Within r2SCAN+rVV10, the (100) surface of beta-SeO2 (Pmc21) (ending in half a plane of SeO over O) is found to have a surface energy of 0.4 J/m2.

Within DFT (r2SCAN), BiCuW2O8(001) surface (#2) (terminated by a half layer of Bi, with O beneath) is found to have a surface energy of 0.5 J/m2.

CuCrZrS4(011) surface (#74) (terminated by a half layer of Cr, with Cu beneath) was studied in DFT (r2SCAN), where its surface energy equals 0.7 J/m2.

Ca4BiNTe(101) surface (#63) (Ca4BiNTe-terminated, with Ca4BiNTe beneath) was studied in r2SCAN+rVV10, where its surface energy equals 0.9 J/m2.

AgF(10-10) surface (#194) (Ag-terminated, with 2 F beneath) was studied in DFT (r2SCAN), where its surface energy equals 0.5 J/m2.

NiPtF2(01-111) surface (#166) (terminated by a half layer of Pt, with F beneath) was studied in r2SCAN+rVV10, where its surface energy equals 0.3 J/m2.

Within DFT (r2SCAN), the (001) surface of ErBi2O4Br (P4/mmm) (ending in half a plane of Br over Bi) is found to have a surface energy of 0.4 J/m2.

Within r2SCAN+rVV10, C16H26Cu2N4O12(10-1) surface (#2) (terminated by H (out of CH3O2), with H (out of H2O), CH (out of CH2O), H, C, H, 2 H, H, O, HO (out of CH2O), C, HO (out of H2O), C3N, CH2O2 (out of CH3O2) and O beneath) is found to have a surface energy of 0.2 J/m2.

Within DFT (r2SCAN), CaBiCuS3(10-1) surface (#11) (Ca-terminated, with S beneath) is found to have a surface energy of 0.5 J/m2.

The (100) surface of Ca2B2O5 (P212121) (ending in CaO2 (out of Ca2BO4) over B, half a plane of O, BO (out of Ca2BO4), Ca2O3 (out of Ca2BO4), B, half a plane of O, CaBO2 (out of Ca2BO4) and Ca2BO4) was studied in DFT (r2SCAN), where its surface energy equals 0.7 J/m2.

Within DFT (r2SCAN), KLi2BO3(011) surface (#62) (Li-terminated, with K beneath) is found to have a surface energy of 0.5 J/m2.

Within DFT (r2SCAN), the (001) surface of CsNS2O4F2 (P21/c) (ending in F over O) is found to have a surface energy of 0.1 J/m2.

The (10-12) surface of RbScCr2O8 (P-3m1) (ending in O over O and CrO2) was studied in DFT (r2SCAN), where its surface energy equals 0.3 J/m2.

InV2O6(110) surface (#2) (terminated by 2 O, with 2 O and V2O beneath) was studied in r2SCAN+U, where its surface energy equals 0.7 J/m2.

Within DFT (r2SCAN), the (10-10) surface of Gd2Zn6Ge3 (P-62m) (ending in Ge over Gd) is found to have a surface energy of 1.2 J/m2.

Within r2SCAN+rVV10, Sr4SeS3(31-1) surface (#12) (Sr4SeS3-terminated, with Sr4SeS3 beneath) is found to have a surface energy of 0.6 J/m2.

Within r2SCAN+rVV10, C2H8Cl2CuN4(100) surface (#15) (H-terminated, with H, C, H, H and H beneath) is found to have a surface energy of 0.2 J/m2.

Within DFT (r2SCAN), SrCaCuSi3(001) surface (#69) (terminated by a half layer of Sr, with 2 Si beneath) is found to have a surface energy of 1.4 J/m2.

Within DFT (r2SCAN), VAu2(001) surface (#71) (Au-terminated, with V beneath) is found to have a surface energy of 1.6 J/m2.

HfNiZn5(112) surface (#123) (terminated by 2 Zn, with HfNiZn beneath) was studied in DFT (r2SCAN), where its surface energy equals 1.5 J/m2.

Cu(SCN)2(001) surface (#2) (S-terminated, with C beneath) was studied in r2SCAN+rVV10, where its surface energy equals 0.1 J/m2.

Within r2SCAN+U, LiLa4NiO8(131) surface (#65) (terminated by a half layer of O, with 2 La beneath) is found to have a surface energy of 1.1 J/m2.

Within DFT (r2SCAN), the (101) surface of Mn3Co4Ge (I4/mmm) (ending in half a plane of Ge over Co) is found to have a surface energy of 2.5 J/m2.

DyZnPO(0001) surface (#166) (Zn-terminated, with P beneath) was studied in DFT (r2SCAN), where its surface energy equals 0.5 J/m2.

The (10-10) surface of YAuSn (P63mc) (ending in AuSn over 2 Y) was studied in DFT (r2SCAN), where its surface energy equals 1.4 J/m2.

Within DFT (r2SCAN), BaRh2P2(001) surface (#139) (terminated by a half layer of Ba, with P beneath) is found to have a surface energy of 0.7 J/m2.

Within DFT (r2SCAN), BaCF(001) surface (#12) (F-terminated, with Ba beneath) is found to have a surface energy of 0.4 J/m2.

Within r2SCAN+rVV10, the (10-1) surface of C6H12N2O6P2Zn2 (P21/c) (ending in H over half a plane of C, N and OH) is found to have a surface energy of 0.5 J/m2.

Within DFT (r2SCAN), YWN2(100) surface (#62) (N-terminated, with N beneath) is found to have a surface energy of 2.9 J/m2.

Within DFT (r2SCAN), Ti3As(001) surface (#86) (terminated by Ti (out of TiAs), with As (out of TiAs) and Ti beneath) is found to have a surface energy of 1.9 J/m2.

Within r2SCAN+rVV10, Ba2Sb3(001) surface (#14) (terminated by a half layer of Ba, with a half layer of Ba and Sb beneath) is found to have a surface energy of 0.7 J/m2.

Within DFT (r2SCAN), Ag6SiF12(0001) surface (#148) (terminated by 3 F, with 3 F and 3 Ag beneath) is found to have a surface energy of 0.2 J/m2.